{"compound": "Y4ZnAl3", "space_group": "P4/mmm", "method": "r2SCAN meta-GGA", "plasma frequency [eV]": 3.40, "rms Fermi velocity [×10⁵ m/s]": 4.94, "resistivity times mean free path [×10⁻¹⁶ Ω m²]": 22.4, "lowest plasma frequency [eV]": 2.99, "highest plasma frequency [eV]": 3.59, "resistivity times mean free path along best axis [×10⁻¹⁶ Ω m²]": 20.4}
{"compound": "Sr3AcV2O8", "space_group": "C2", "method": "HSE06 hybrid DFT", "calculated band gap [eV]": 1.63}
{"compound": "ScRu2Bi", "space_group": "Fm-3m", "method": "r2SCAN meta-GGA", "states at Fermi level with spin-orbit coupling [per eV per atom]": 0.06}
{"compound": "C20H12Cd3N14S6", "space_group": "P-1", "method": "r2SCAN + spin-orbit coupling", "r2SCAN gap with the coupling [eV]": 2.45}
{"compound": "Rb2SiSe2S", "space_group": "C2/m", "method": "r2SCAN+rVV10", "electrons per atom (filled shells, Rb 4p)": 6.0, "band centre from the valence band top (filled shells, Rb 4p) [eV]": -10.21, "electrons per atom (filled shells, Si 3p)": 2.2, "electrons per atom (filled shells, Se 4p)": 4.9, "band centre from the valence band top (filled shells, Se 4p) [eV]": -1.14, "electrons per atom (filled shells, S 3p)": 4.7}
{"compound": "Pd4Ag3Sb", "space_group": "I4/mmm", "method": "r2SCAN meta-GGA", "calculated band gap [eV]": 0.00}
{"compound": "Y6AsTe5", "space_group": "C2/m", "method": "r2SCAN+rVV10", "formation energy [eV/atom]": -1.64}
{"compound": "NbW3Mo8", "space_group": "Cmmm", "method": "r2SCAN meta-GGA", "volume [Å³/atom]": 15.9}
{"compound": "LiLa5Si4ON10", "space_group": "P1", "method": "r2SCAN meta-GGA", "bulk modulus [GPa]": 143}
{"compound": "Cs2RbSnSb2", "space_group": "Ibam", "method": "r2SCAN+rVV10", "volume [Å³/atom]": 44.7}
{"compound": "ThBi2", "space_group": "P4/nmm", "method": "r2SCAN+rVV10", "mean Bader basin volume (Th) [Å³]": 25.2, "mean Bader basin volume (Bi) [Å³]": 35.0}
{"compound": "NaRaY(BO3)2", "space_group": "R-3", "method": "HSE06 hybrid DFT", "calculated band gap [eV]": 5.24}
{"compound": "C4H12CuN2O6", "space_group": "C2/c", "method": "r2SCAN+rVV10", "hole mass (at 8° from c) [m_e]": 28}
{"compound": "Sc6MgNi5", "space_group": "Cmmm", "method": "r2SCAN meta-GGA", "wavelength (dip in reflectance) [nm]": 580, "reflectance (dip in reflectance) [%]": 35}
{"compound": "CuSn(BO3)2", "space_group": "P-1", "method": "r2SCAN+U", "mean Bader charge (Cu) [e]": 1.34, "mean Bader charge (Sn) [e]": 2.65, "mean Bader charge (B) [e]": 2.42, "mean Bader charge (O) [e]": -1.47}
{"compound": "Rb2PbPuBr8", "space_group": "P2/m", "method": "r2SCAN+rVV10", "magnetisation [T]": 0.099}